First-principles data

* Be2Si2P3Bi [C2]: DFT-r2SCAN harmonic average of the effective mass of holes over crystal directions 0.328 m₀, Voigt–Reuss–Hill shear modulus 62.92 GPa, E_Hill 151.1 GPa, Poisson's ratio (Hill) 0.201, longitudinal wave speed cL in a polycrystal 6.366 km s⁻¹
* Ag3HfNaTe4 [No. 215]: TASK harmonic average of the effective mass of holes over crystal directions 0.561 m₀
* C20H17ClN2O4 [No. 1], at 2 GPa: SCAN (remark: doubtful) harmonic average of the effective mass of holes over crystal directions 2.988 m₀
* MgBe2Zn2S5 [R3m], -3% biaxial strain in the (10-10) plane, other dimensions held: GAM harmonic average of the effective mass of holes over crystal directions 0.635 m₀, strain energy per atom 20.05 meV atom⁻¹, avg. in-plane stress (+ = tension) -5.928 GPa
* O3RuTi [No. 161]: vdW-DF2 (remark: doubtful) harmonic average of the effective mass of holes over crystal directions 1.929 m₀
* KScTe2 [R-3m]: DFT-PBEsol harmonic average of the effective mass of holes over crystal directions 0.263 m₀
* BaIn2O4 [No. 166], +1.8% shear strain between [1-100] and [11-20]: r2SCAN+D3(BJ) (remark: doubtful) harmonic average of the effective mass of holes over crystal directions 2.668 m₀
* pre-perovskite O3PbTi: DFT-PBEsol harmonic average of the effective mass of holes over crystal directions 1.143 m₀
* HfPt4Sb4Zr2 [No. 121]: DFT-PBEsol harmonic average of the effective mass of holes over crystal directions 0.485 m₀
* α-B2O3 [P3121], -1.5% uniaxial strain along [0001]: DFT-r2SCAN (remark: doubtful) harmonic average of the effective mass of holes over crystal directions 3.653 m₀
* C12H12N2Te2 [No. 2]: HISS (remark: doubtful) harmonic average of the effective mass of holes over crystal directions 1.273 m₀
* chrysene (C18H12), at 0.5 GPa: SCAN+rVV10 harmonic average of the effective mass of holes over crystal directions 1.853 m₀
* Br4GeRb2 [No. 139]: DFT-PBEsol harmonic average of the effective mass of holes over crystal directions 0.140 m₀, Voigt–Reuss–Hill shear modulus 7.93 GPa, E_Hill 20.82 GPa, elastic stiffness coefficient c11 44.43 GPa, elastic stiffness coefficient c12 4.64 GPa
* Al3AsInP2Sb [No. 8], -1% biaxial strain in the (100) plane: DFT-PBEsol harmonic average of the effective mass of holes over crystal directions 0.231 m₀, strain energy per atom 2.427 meV atom⁻¹, avg. in-plane stress (+ = tension) -1.528 GPa
* AlCsTe2 [No. 71]: DFT-r2SCAN harmonic average of the effective mass of holes over crystal directions 0.814 m₀
* C2H6Zn [No. 14], at 2 GPa: rVV10 (remark: doubtful) harmonic average of the effective mass of holes over crystal directions 1.686 m₀
* Cl5NbRb2Se [No. 107]: DFT-r2SCAN harmonic average of the effective mass of holes over crystal directions 1.346 m₀, median of the optical transition energies 6.485 eV
* Al2In3PSb4 [No. 5]: AM05 harmonic average of the effective mass of holes over crystal directions 0.080 m₀
* AuOSY [No. 67], +1% biaxial strain in the (001) plane: OFR2 harmonic average of the effective mass of holes over crystal directions 0.332 m₀, strain energy per atom 1.637 meV atom⁻¹, avg. in-plane stress (+ = tension) 1.600 GPa
* NaO5PZr [No. 15], +2.4% biaxial strain in the (001) plane: DFT-PBEsol (remark: doubtful) harmonic average of the effective mass of holes over crystal directions 0.864 m₀
* Ba2MgMoO6 [No. 225]: DFT-r2SCAN (remark: doubtful: two programs disagree under PBEsol) harmonic average of the effective mass of holes over crystal directions 1.730 m₀
* GeSi5 [P-3m1]: DFT-PBEsol (remark: doubtful: the gap is so narrow that the bands may be inverted) harmonic average of the effective mass of holes over crystal directions 0.188 m₀
* LiHfCoGe [F-43m]: DFT-PBEsol harmonic average of the effective mass of holes over crystal directions 1.177 m₀, Voigt–Reuss–Hill shear modulus 89.67 GPa, E_Hill 224.2 GPa, elastic stiffness coefficient c11 242.7 GPa, elastic stiffness coefficient c12 102.9 GPa
* Au5Cl2PS4 [No. 8]: DFT-PBEsol (remark: doubtful) harmonic average of the effective mass of holes over crystal directions 1.077 m₀